DFT results

Q: What does TASK give for H interstitial near the amorphous Al2O3/amorphous InGa3Zn2O8 interface (2.4 Å from interface 2 in a-Al2O3, bonded to 1 O for q = +1 and to 2 Al for q = -1) (remark: one site in one model; shallow levels aren't counted)?
A: The Fermi-level-independent charge state in the band gap of amorphous InGa3Zn2O8 is 1 e.

Task: estimate the HSE result for H interstitial near the amorphous HfO2/amorphous InGa3Zn2O8 interface (depth of 0.9 Å in amorphous InGa3Zn2O8 from interface 1, 1 O neighbor(s) in charge state +1, 1 O neighbor(s) in charge state -1) (remark: one site in one model; shallow levels aren't counted).
Answer: Fermi-level-independent charge state in the band gap of amorphous InGa3Zn2O8 1 e